First-principles data

| formula | space group | functional | n (E ⊥ c) | nc |
|---|---|---|---|---|
| TlBe2(BO3)F2 | R32 | r2SCAN meta-GGA | 1.651 | 1.598 |